Calculations on Cu2CoCl4 (I-42m) with GGA-PBEsol yield a V/N of 20.3 Å^3/atom.
With r²SCAN, we obtain for MgAg<sub>5</sub>Al<sub>4</sub> (P4/mmm) (remark: doubtful: it relaxed to a cell whose proportions differ from the given one's by over 8%) a formation energy of -0.02 eV/atom.
With EV93, we obtain for V<sub>3</sub>CP (Cmcm) (+1% biaxial strain parallel to (001)) an average DOS within approximately ±0.2 eV of the Fermi level of 0.742 states/eV per atom.
With GGA-PBEsol, we obtain for CrRh2 (Cm) a formation energy of -0.07 eV/atom.